DFT results

compound & case & functional & remark & result \\
\hline
initially bare amorphous InGaZnO4, after replacing 3.4 O per nm² by 2 F each & reaction O(surface) + F2(g) → 2 F(surface) + 1/2 O2(g), 1.16 nm² cell & HSE06//r2SCAN+rVV10 & not checked against measurements; a rebuilt layer, which a real surface needn't reach; one patch of a glass that a learned potential made & cumulative average reaction energy up to this coverage, starting from zero -4.95 eV \\
two-atom system of uncharged Ti and Cs in free space & lowest electronic state found, relative to the separate atoms & scalar-relativistic MP2 & not checked against measurements & interatomic potential at 0.4 Å 3687.7 eV; interatomic potential at 0.45 Å 2689.0 eV; interatomic potential at 0.5 Å 1977.5 eV; interatomic potential at 0.6 Å 1090.3 eV; interatomic potential at 0.7 Å 648.1 eV; interatomic potential at 0.8 Å 412.9 eV \\
polar Pca2₁ HfO$_{2}$ with cation-site fractions of 6.25% La and 3.12% W & stress-free, one quasi-random Hf29La2WO64 cell, uniform polarization reversal through the tetragonal structure & r2SCAN+rVV10 & this method missed its lab check; real films switch at far lower fields & E$_{c}$,int from the path's maximum slope, forward direction 11.6 MV/cm; homogeneous-switching coercive field from the path's steepest slope, backward 13.8 MV/cm \\
Ta(CH$_{3}$)$_{3}$Cl$_{2}$* + H* -> Ta(CH$_{3}$)$_{2}$Cl$_{2}$* + CH$_{4}$* step on the Al-terminated Al$_{3}$Ta(110) slab & - & optB88-vdW//rev-vdW-DF2 & the same calculation in rev-vdW-DF2 missed its lab check; an adsorbed state has a lower form, perhaps behind a barrier; a lower minimum lies just before the saddle & E$_{TS}$ − E$_{IS}$, with the reactants adsorbed separately as the initial state 0.24 eV \\
free-standing HfO$_{2}$ slab (parent phase: antipolar orthorhombic Pbca, orientation: (201), cation layers: 3) & indexed on a 10.0 × 5.2 × 5.0 Å cell, bare & LDA on r2SCAN+rVV10 geometries & not checked against measurements & total energy of the corresponding bulk phase relative to the bulk m-phase (P21/c) 28.9 meV per cation \\
a-Si$_{3}$N$_{4}$ surface bearing 4.3 NH$_{2}$ groups and 4.3 NH groups per nm² & HfCl4 adsorbed on a full inhibitor layer of butanoic acid (bound by nPrCOOH + NH2* → C4H7O2* + NH3; 4.3 per nm²), 1.16 nm² cell, gas at 10 Pa & transition-state theory on optB88-vdW//r2SCAN+rVV10 & not checked against measurements; one patch of a glass that a learned potential made; the slab has a lower form; with estimated vibrations & log10 θ$_{eq}$ of the intact molecule at 250 °C, neglecting reactions -3.5 \\
TeH(SH)⁺ → H⁺ + Te(SH) in the gas phase & - & ωB97M-V//ωB97X-D3(BJ) & not checked against measurements & fragmentation energy at 0 K 7.58 eV \\
gaseous C2H2 & name: acetylene & binary-encounter-Bethe (BEB) theory on Hartree-Fock orbitals with an ωB97M-V threshold & not checked against measurements & E(σ$_{max}$) for electron-impact ionization 72 eV \\
interstitial F atom beneath the NiSi$_{2}$(111) surface with Si termination & 2.0 F atoms/nm², most stable site 2.58 to 5.16 Å deep & r2SCAN+rVV10 on rescaled rev-vdW-DF2 geometries & the same calculation in rev-vdW-DF2 missed its lab check on pure metals & solution energy E$_{sol}$ of F relative to HF(g) − ½ H$_{2}$(g) (E$_{sol}$ < 0 exothermic) 2.44 eV; energy referenced to fluorine adsorbed on the surface 4.15 eV \\
the reaction Ni(iPr-dad)* → Ni(CH3CH(CH2)NCHCHNCH(CH3)CH3)* + H* on Ni-terminated δ-Ni2Si(100) (axes b < a < c) & iPr-dad: 1,4-diisopropyl-1,4-diazabutadiene & optB88-vdW//rev-vdW-DF2 & this method puts whole depositions too far uphill & reaction energy for separately adsorbed reactants and products 0.79 eV \\
an O vacancy with added 2 F near the interface of amorphous Al2O3 on amorphous InGaZnO4 & 2.5 Å into the amorphous InGaZnO4 from interface 2 & HISS & one site in one model; not checked against measurements & total energy gain from adding 2 free F atoms, charge state 0 throughout 8.89 eV; binding energy of 2 F relative to free atoms (positive = bound), with the Fermi level at the conduction band minimum of amorphous InGaZnO$_{4}$ 8.89 eV \\
gas-phase ligand exchange Ir(MeCp)(chd) + AlCl3 → Ir(chd)Cl + Al(MeCp)Cl2 & chd: 1,3-cyclohexadiene & transition-state theory with Eckart tunneling on r2SCAN-D4//ωB97X-D3(BJ) & not checked against measurements; in ωB97M-V at 300 °C it's limited by the products' separation, so only an upper bound & decadic logarithm of the reaction rate constant in cm³ per molecule per second at 100 °C in the high-pressure limit -27.1; decadic logarithm of the reaction rate constant in cm³ per molecule per second at 200 °C in the high-pressure limit -23.1; decadic logarithm of the reaction rate constant in cm³ per molecule per second at 300 °C in the high-pressure limit -20.4; decadic logarithm of the reaction rate constant in cm³ per molecule per second at 400 °C in the high-pressure limit -18.6 \\
amorphous In-Ga-Zn-O (In:Ga:Zn = 1:1:4) & O atom (bonded to 1 In, 1 Ga and 2 Zn at 1.84 to 2.24 Å), defect-free, quenched sample 2 & HSE06 on r2SCAN geometries & such values missed their lab check; a learned potential made the glass & C_Q(¹⁷O) 3.48 MHz \\
AlN & P-for-Al substitution, charge +1, spin 1/2, about Cs symmetry, nucleus: P with 4 N at 1.75 to 1.84 Å, part of the defect and with the most spin & DFT-HSE06 & this charge is never the stable one; the isotropic part lacks core polarization & isotropic ³¹P hyperfine coupling constant 1042 MHz; ³¹P anisotropic hyperfine coupling constant b (A∥ = a + 2b) 112 MHz \\
electron-impact ion-pair formation from gas-phase CClBrI$_{2}$ giving CClI$_{2}$⁺ and Br⁻ & - & PBE0-D3(BJ)//ωB97X-D3(BJ) & not checked against measurements & thermochemical onset at 0 K 6.49 eV \\
gas-phase dissociative ionization e⁻ + GeMe2I → GeMe2⁺ + I + 2 e⁻ & - & PBE0-D3(BJ)//ωB97X-D3(BJ) & not checked against measurements & thermochemical onset at 0 K 9.82 eV \\